Formula; Case; Functional; Remark; Result
the gas-phase reaction cyclo[CH(SiI3)CHCHCHCH] → cyclo[C(SiI2)CHCHCHCH] + HI; -; r2SCAN+rVV10//PBE0-D3(BJ); "the same calculation in ωB97M-V missed its lab check on main-group barriers; the saddle lies below the separated products"; ΔH‡(298 K), single step 243.4 kJ mol⁻¹
oxidative addition reaction Pt(CH2CHCH2)2 + HI → PtH(CH2CHCH2)2I in the gas phase; -; CCSD(T)//ωB97X-D3(BJ); "the same calculation in ωB97M-V missed its lab check on activation energies; its basis overbinds saddles with such heavy atoms, so the barrier is probably too low"; singlet TS enthalpy relative to isolated reactants (T = 298 K) 14.4 kJ mol⁻¹
gas-phase abstraction Ru(C6H6)(chd) + NH2 → Ru(cyclo[CH2CHCHCHCHCH])(C6H6) + NH3; chd: 1,3-cyclohexadiene; PW6B95-D3(BJ)//ωB97X-D3(BJ); the same calculation in ωB97M-V missed its lab check on activation energies; enthalpy barrier at 298 K with respect to the free reactants on the doublet potential energy surface 1.4 kJ mol⁻¹
reaction of SnCl4 with Si2H6 to form Sn(SiH3)Cl3 and SiH3Cl in the gas phase; -; PW6B95-D3(BJ)//ωB97X-D3(BJ); not checked against measurements; singlet TS enthalpy relative to isolated reactants (T = 298 K) 150.2 kJ mol⁻¹
gas-phase reaction NiHCl → Ni + HCl; -; PBE0-D3(BJ); "not checked against measurements; the saddle lies below the separated products"; "one-step activation enthalpy at 298 K 156.7 kJ mol⁻¹; STS − S_reactants at 298 K and 1 bar, single step 0 J/(mol K)"
the gas-phase reaction CoHBr → Co + HBr; -; r2SCAN-D4//PBE0-D3(BJ); "not checked against measurements; the saddle lies below the separated products"; one-step activation enthalpy at 298 K 188.7 kJ mol⁻¹
the gas-phase protolysis Al(CH3)3 + H2O2 → Al(CH3)2(OOH) + CH4; -; r2SCAN-D4//ωB97X-D3(BJ); the same calculation in ωB97M-V missed its lab check on activation energies; singlet TS enthalpy relative to isolated reactants (T = 298 K) -30.1 kJ mol⁻¹
gas-phase reaction GeBr4 + H2S → GeBr3(SH) + HBr; -; ωB97M(2)//PBE0-D3(BJ); "not checked against measurements; the barrier from the reactants' complex may be much higher"; one-step activation enthalpy at 298 K relative to the separated reactants 137.7 kJ mol⁻¹
gas-phase reaction PH2(NMe2) → PH + HNMe2; -; CCSD(T)//PBE0-D3(BJ); "not checked against measurements; the products need a change of spin"; one-step activation enthalpy at 298 K 212.3 kJ mol⁻¹
gas-phase reaction Zr(tBu)Cl3 → ZrHCl3 + Me2C=CH2; -; CCSD(T)//PBE0-D3(BJ); not checked against measurements; one-step activation enthalpy at 298 K 121.7 kJ mol⁻¹
gas-phase reaction VBr4 + NH3 → VBr3(NH2) + HBr; -; PBE0-D3(BJ)//ωB97M-V; "not checked against measurements; the barrier from the reactants' complex may be much higher"; one-step activation enthalpy at 298 K relative to the separated reactants 55.0 kJ mol⁻¹
gas-phase reaction MoOF4 + SiF(OH)(OSiH3)2 → MoO(OSiF(OSiH3)2)F3 + HF; "second reactant: a molecular model of a silanol beside a fluoride; surface modeled: silica"; ωB97M-V//ωB97X-D3(BJ) (ωB97X-V for some structures); not checked against measurements; singlet TS enthalpy relative to isolated reactants (T = 298 K) 12.1 kJ mol⁻¹
the gas-phase reaction SiH3(NMe2) → SiH4 + MeN=CH2; -; CCSD(T)//PBE0-D3(BJ); not checked against measurements; one-step activation enthalpy at 298 K 330.3 kJ mol⁻¹
gas-phase ligand exchange Cu(Me-amd) + Si2H6 → CuH + CH3NC(CH3)N(CH3)SiH2SiH3; Me-amd: N,N'-dimethylacetamidinate; PW6B95-D3(BJ)//ωB97X-D3(BJ); "not checked against measurements; the saddle lies below the separated products"; singlet TS enthalpy relative to isolated reactants (T = 298 K) -74.9 kJ mol⁻¹
gas-phase reaction In(NMe2)3 → InH(NMe2)2 + MeN=CH2; -; PBE0-D3(BJ); not checked against measurements; "one-step activation enthalpy at 298 K 155.6 kJ mol⁻¹; STS − S_reactants at 298 K and 1 bar, single step -6 J/(mol K)"
gas-phase insertion reaction of SiCl2 with BBr3 giving BBr2SiBrCl2; -; ωB97M-V//ωB97X-D3(BJ); this method missed its lab check on activation energies; singlet TS enthalpy relative to isolated reactants (T = 298 K) -2.2 kJ mol⁻¹
gas-phase SiH2Cl2 activation by Ir(acac)(CO)2 via oxidative addition to form IrH(SiHCl2)(acac)(CO)2; acac: acetylacetonate; PBE0-D3(BJ)//ωB97X-D3(BJ); the same calculation in ωB97M-V missed its lab check on activation energies; singlet TS enthalpy relative to isolated reactants (T = 298 K) 40.6 kJ mol⁻¹
gas-phase ligand-exchange pathway from Pt(acac)2 + Zn(C2H5)2 to Pt(C2H5)(acac) + Zn(C2H5)(acac); acac: acetylacetonate; r2SCAN-D4//ωB97X-D3(BJ); not checked against measurements; singlet TS enthalpy relative to isolated reactants (T = 298 K) 76.1 kJ mol⁻¹
vapor-phase ligand metathesis of WBr5 with Si2H6 giving WHBr4 and SiH3SiH2Br; -; ωB97M-V//ωB97X-D3(BJ); "not checked against measurements; strong spin-orbit coupling is left out"; enthalpy barrier at 298 K with respect to the free reactants on the doublet potential energy surface 42.5 kJ mol⁻¹
gas-phase reaction SiF3CH3 → CH3F + SiF2; -; rev-vdW-DF2//PBE0-D3(BJ); the same calculation in ωB97M-V missed its lab check on main-group barriers; ΔH‡(298 K), single step 450.0 kJ mol⁻¹
gas-phase reaction MoOF4 + SiH(OSiH3)3 → MoH(O)F3 + SiF(OSiH3)3; "second reactant: a molecular model of a hydride; surface modeled: silica"; PBE0-D3(BJ)//ωB97X-D3(BJ) (ωB97X-V for some structures); "not checked against measurements; part of the path wasn't followed, so the barrier may be higher"; singlet TS enthalpy relative to isolated reactants (T = 298 K) 59.1 kJ mol⁻¹
gas-phase reaction W(CH3)6 → W(CH2)(CH3)4 + CH4; -; CCSD(T)//PBE0-D3(BJ); the same calculation in ωB97M-V missed its lab check on main-group barriers; ΔH‡(298 K), single step 130.3 kJ mol⁻¹
reaction of Al(CH3)2Cl with SiHCl3 to form Al(SiCl3)(CH3)Cl and CH4 in the gas phase; -; PW6B95-D3(BJ)//ωB97X-D3(BJ); not checked against measurements; singlet TS enthalpy relative to isolated reactants (T = 298 K) 127.0 kJ mol⁻¹
gas-phase reaction Zn(OEt)2 + H2O → Zn(OH)(OEt) + EtOH; -; r2SCAN-D4//PBE0-D3(BJ); "not checked against measurements; the saddle lies below the separated products; the reactants first form a complex; the barrier from the reactants' complex may be much higher"; one-step activation enthalpy at 298 K relative to the separated reactants -30.9 kJ mol⁻¹